GGA-PBEsol predicts that the (11-20) surface of GaAlInP3 (P3m1) (4.0 Å film) has a mean NN distance of 2.326 Å, a film thickness (nucleus to nucleus) of 2.705 Å and a shortest interatomic distance d_min of 2.282 Å.
DFT-LDA predicts that the (112̄0) facet of hexagonal ordered Hf₀.₅Zr₀.₅N (P6̄m2) (6.2 Å slab) has a mean NN distance of 2.114 Å, a film thickness (nucleus to nucleus) of 4.666 Å and a shortest interatomic distance d_min of 2.050 Å.
GGA-PBEsol gives the (100) surface of D022 NbPd3 (I4/mmm) (5.8 Å film) a mean NN distance of 2.679 Å, a film thickness (nucleus to nucleus) of 3.874 Å and a shortest interatomic distance d_min of 2.651 Å.
GGA-PBEsol gives the (010) surface of PtPd3Ni2Si3 (Amm2) (15.9 Å film) a mean NN distance of 2.342 Å, a film thickness (nucleus to nucleus) of 14.65 Å and a shortest interatomic distance d_min of 2.271 Å.
rev-vdW-DF2 gives a 2D form of hexagonal graphite (carbon) (4-layer stack) a mean NN distance of 1.425 Å, a thickness between the outermost atoms of 9.993 Å and a mean spacing of neighbouring layers of 3.331 Å.
GGA-PBE predicts that the (11-20) surface of CdHgSeTe (P3m1) (11.4 Å film) has a mean NN distance of 2.706 Å, a film thickness (nucleus to nucleus) of 9.785 Å and a shortest interatomic distance d_min of 2.605 Å.
r2SCAN+D3(BJ) gives a sheet of Sn2GeSe6 (P-31m) (2 layers) a mean NN distance of 2.605 Å, a thickness between the outermost atoms of 9.323 Å and a mean spacing of neighbouring layers of 6.233 Å.
GGA-PBEsol gives a film, in (101̄0) orientation, of NiZnSn₂ (thickness ≈ 7 Å, Al substituted for the outermost Sn) a mean NN distance of 2.444 Å, a thickness between the outermost atoms of 4.502 Å and a distance from a substituted site to the nearest host atom in the film of 2.376 Å.
GGA-PBEsol predicts that the (100) facet of tetragonal LaSbTe (P4/nmm) (6.5 Å slab) has a mean NN distance of 3.110 Å, a film thickness (nucleus to nucleus) of 4.402 Å and a shortest interatomic distance d_min of 3.048 Å.
GGA-PBEsol predicts that the (010) facet of orthorhombic In₃Ga₂P₄As (Imm2) (4.1 Å slab) has a mean NN distance of 2.396 Å, a film thickness (nucleus to nucleus) of 6.025 Å and a shortest interatomic distance d_min of 2.290 Å.
GGA-PBEsol gives the (11-20) surface of RhPt (R-3m) (5.5 Å film) a mean NN distance of 2.605 Å, a film thickness (nucleus to nucleus) of 3.955 Å and a shortest interatomic distance d_min of 2.595 Å.
GGA-PBEsol predicts that the (001) facet of monoclinic PtPdSe₂S₂ (P2₁/c) (11.2 Å slab) has a mean NN distance of 2.280 Å, a film thickness (nucleus to nucleus) of 9.509 Å and a shortest interatomic distance d_min of 2.098 Å.
DFT-LDA gives the (112̄0) facet of rhombohedral In₂Al₃P₂As₃ (R3m) (6.1 Å slab) a mean NN distance of 2.424 Å, a film thickness (nucleus to nucleus) of 4.846 Å and a shortest interatomic distance d_min of 2.308 Å.
r²SCAN predicts that the (100) facet of orthorhombic disodium tellurite (Pma2) (10.6 Å slab) has a mean NN distance of 2.037 Å, a film thickness (nucleus to nucleus) of 8.253 Å and a shortest interatomic distance d_min of 1.883 Å.
GGA-PBEsol gives the (100) facet of orthorhombic PbCd₂S₃ (Imm2) (8.4 Å slab) a mean NN distance of 2.530 Å, a film thickness (nucleus to nucleus) of 6.748 Å and a shortest interatomic distance d_min of 2.475 Å.
r2SCAN+D3(BJ) predicts that a sheet of MoSSe (Cm) (1 layer) has a mean NN distance of 2.441 Å, a thickness between the outermost atoms of 3.352 Å, a unit-cell edge length a of 3.237 Å and a cell length b of 5.601 Å.
GGA-PBE predicts that the (110) facet of orthorhombic AuCuCd₂Pb₂ (F222) (7.1 Å slab) has a mean NN distance of 2.771 Å, a film thickness (nucleus to nucleus) of 6.407 Å and a shortest interatomic distance d_min of 2.650 Å.
GGA-PBE predicts that a film, in (100) orientation, of ordered Zr₀.₅Ti₀.₅Si (thickness ≈ 8 Å, indices referred to the ordered cell, Hf substituted for the outermost Ti) has a mean NN distance of 2.528 Å, a thickness between the outermost atoms of 5.794 Å and a distance from a substituted site to the nearest host atom in the film of 2.609 Å.
GGA-PBEsol predicts that the (100) facet of rutile titania (9.2 Å slab) has a mean NN distance of 1.847 Å, a film thickness (nucleus to nucleus) of 8.805 Å and a shortest interatomic distance d_min of 1.828 Å.
PBE+D3(BJ) predicts that a 2D form of rhombohedral thallous oxide (R3̄m) (1 ML) has a mean NN distance of 2.559 Å, a thickness between the outermost atoms of 3.074 Å and a unit-cell edge length a of 3.543 Å.
GGA-PBE predicts that the (100) facet of tetragonal yttrium nickel borocarbide (I4/mmm) (3.5 Å slab) has a mean NN distance of 1.808 Å, a film thickness (nucleus to nucleus) of 1.924 Å and a shortest interatomic distance d_min of 1.470 Å.
GGA-PBEsol predicts that the (100) surface of TiPtSi2 (Pmn21) (4.0 Å film) has a mean NN distance of 2.447 Å, a film thickness (nucleus to nucleus) of 2.274 Å and a shortest interatomic distance d_min of 2.411 Å.
GGA-PBE gives the (0001) surface of Ni2O3 (R-3c) (8.8 Å film) a mean NN distance of 1.869 Å, a film thickness (nucleus to nucleus) of 7.421 Å and a shortest interatomic distance d_min of 1.812 Å.
GGA-PBEsol predicts that the (110) facet of tetragonal RuRhAl₂ (P4/mmm) (10.5 Å slab) has a mean NN distance of 2.548 Å, a film thickness (nucleus to nucleus) of 8.408 Å and a shortest interatomic distance d_min of 2.518 Å.
DFT-LDA predicts that the (110) facet of orthorhombic Re₂AlB₂ (Cmmm) (11.7 Å slab) has a mean NN distance of 2.077 Å, a film thickness (nucleus to nucleus) of 10.47 Å and a shortest interatomic distance d_min of 1.766 Å.
GGA-PBEsol gives the (001) facet of monoclinic yttrium niobate (P2/c) (13.1 Å slab) a mean NN distance of 1.943 Å, a film thickness (nucleus to nucleus) of 12.59 Å and a shortest interatomic distance d_min of 1.824 Å.
GGA-PBE predicts that the (110) facet of cubic ScCoTe (F4̄3m) (8.6 Å slab) has a mean NN distance of 2.505 Å, a film thickness (nucleus to nucleus) of 6.706 Å and a shortest interatomic distance d_min of 2.381 Å.
PBE+D3(BJ) gives a 2D form of hexagonal gallium(II) sulfide (P6̄m2) (4-layer stack) a mean NN distance of 2.355 Å, a thickness between the outermost atoms of 27.70 Å and a mean spacing of neighbouring layers of 7.678 Å.
GGA-PBEsol predicts that the (100) facet of rutile chromium dioxide (P4₂/mnm) (4.4 Å slab) has a mean NN distance of 1.782 Å, a film thickness (nucleus to nucleus) of 3.868 Å and a shortest interatomic distance d_min of 1.776 Å.
GGA-PBE gives the (0001) facet of alpha-thallium metal (13.9 Å slab) (remark: doubtful) a mean NN distance of 3.455 Å, a film thickness (nucleus to nucleus) of 11.04 Å and a shortest interatomic distance d_min of 3.427 Å.
GGA-PBE gives the (001) facet of rock salt lanthanum antimonide (Fm3̄m) (19.6 Å slab) a mean NN distance of 3.241 Å, a film thickness (nucleus to nucleus) of 16.45 Å and a shortest interatomic distance d_min of 3.180 Å.
GGA-PBEsol predicts that the (0001) facet of rhombohedral magnesium metal (R3̄m) (5.2 Å slab) has a mean NN distance of 3.166 Å, a film thickness (nucleus to nucleus) of 2.658 Å and a shortest interatomic distance d_min of 3.166 Å.